First-principles data

formula  symmetry  system  method  surface formation energy [J m-2]
Ba2CaMoO6  I4/m  (001) surface  r²SCAN+rVV10  1.18